Computed values

Within r2SCAN, tetragonal Na5CuO2Te (space group P4/mmm) is found to have a shortest Cu–O bond length of 1.78 Å, a shortest Na–O bond length of 2.36 Å and a shortest Na–Te bond length of 3.18 Å. Within r²SCAN+rVV10, triclinic C9H12N6OS (space group P-1) is found to have a shortest H–N bond length of 1.01 Å, a shortest C–H bond length of 1.08 Å, a shortest C–O bond length of 1.26 Å, a shortest C–N bond length of 1.29 Å and a shortest C–S bond length of 1.78 Å. orthorhombic Sc6Pt5 (space group Immm) was studied in r2SCAN, where its shortest Sc–Pt bond length equals 2.80 Å. Within r2SCAN, orthorhombic YCoH4 (space group Cmcm) is found to have a shortest Co–H bond length of 1.63 Å and a shortest Y–H bond length of 2.26 Å.